Calculated properties

YSc4AlN6 (P-3m1) | PBEsol | atomic volume 11 Å^3/atom
YPdAgGe2 (I-4m2, #119) | r²SCAN | atomic volume 19 Å^3/atom